Computed values

bare a-Al<sub>2</sub>O<sub>3</sub>, one impact of a neutral 25 eV H atom, incident along the normal, on a line that passes 0.79 Å from O 0.6 Å below the top and 0.88 Å from Al 1.2 Å below the top, slab at 0 K, at the moment of the greatest force on the projectile
functional: r²SCAN
remark: not checked against measurements; one trajectory, not a mean; a learned potential made the glass
PE vs. resting slab + distant projectile: 11.39 eV

Br-passivated 2×1 Si(100) surface with each dimer atom capped by a single Br, one impact of a neutral 5 eV F atom, incident along the normal, aimed at a point 0.1 Å from the highest Si atom, on a line that passes 0.77 Å from Br 2.1 Å above the top and 0.10 Å from Si at the top, slab at 0 K, at the moment of the greatest force on the projectile
functional: PBEsol on r²SCAN geometries
remark: not checked against measurements; one trajectory, not a mean
PE vs. resting slab + distant projectile: 2.02 eV

adsorbate-free Mo(110), one impact of a neutral 25 eV Kr atom, incident along the normal, on a line that passes 0.87 Å from Mo at the top and 0.84 Å from Mo 2.1 Å below the top, slab at 0 K, at the moment of the greatest force on the projectile
functional: RPBE on r²SCAN geometries
remark: not checked against measurements; one trajectory, not a mean
PE vs. resting slab + distant projectile: 13.04 eV

clean (100) surface of TiN, one impact of a neutral 25 eV Xe atom, incident along the normal, aimed at a point 0.1 Å from the highest Ti atom, on a line that passes 0.10 Å from Ti 0.2 Å below the top and 0.10 Å from N 2.2 Å below the top, slab at 0 K, at the moment of the greatest force on the projectile
functional: r²SCAN
remark: not checked against measurements; one trajectory, not a mean
PE vs. resting slab + distant projectile: 9.99 eV

clean W(110) dosed with 14.2 O atoms per nm², one impact of a neutral 15 eV Ar atom, incident along the normal, on a line that passes 1.43 Å from O 1.2 Å above the top and 1.75 Å from O 1.2 Å above the top, slab at 0 K, at the moment of the greatest force on the projectile
functional: PBEsol on r²SCAN geometries
remark: not checked against measurements; one trajectory, not a mean
PE vs. resting slab + distant projectile: 10.81 eV

α-cristobalite SiO<sub>2</sub>(101) at a coverage of 4.9 F/nm², one impact of a neutral 25 eV Ar atom, incident along the normal, on a line that passes 0.67 Å from F 0.9 Å above the top and 1.21 Å from Si 0.6 Å below the top, slab at 0 K, at the moment of the greatest force on the projectile
functional: r²SCAN+rVV10 on r²SCAN geometries
remark: not checked against measurements; one trajectory, not a mean
PE vs. resting slab + distant projectile: 8.86 eV

fluorinated monoclinic HfO2(-111), with 18.3 F per nm², one impact of a neutral 75 eV Ar atom, incident along the normal, aimed at a point 0.1 Å from the highest Hf atom, on a line that passes 0.54 Å from F 1.8 Å above the top and 0.10 Å from Hf at the top, slab at 0 K, at the moment of the greatest force on the projectile
functional: r²SCAN
remark: not checked against measurements; one trajectory, not a mean
PE vs. resting slab + distant projectile: 22.40 eV

free-standing single-layer hexagonal BN, one impact of a neutral 5 eV O atom, incident along the normal, on a line that passes 0.71 Å from B at the top and 0.73 Å from N at the top, slab at 0 K, at the moment of the greatest force on the projectile
functional: r²SCAN+rVV10 on r²SCAN geometries
remark: not checked against measurements; one trajectory, not a mean
PE vs. resting slab + distant projectile: 1.81 eV

adsorbate-free Cu(111), one impact of a neutral 5 eV O atom, incident along the normal, on a line that passes 0.71 Å from Cu at the top and 1.90 Å from Cu at the top, slab at 0 K, at the moment of the greatest force on the projectile
functional: RPBE on r²SCAN geometries
remark: not checked against measurements; one trajectory, not a mean
PE vs. resting slab + distant projectile: 1.69 eV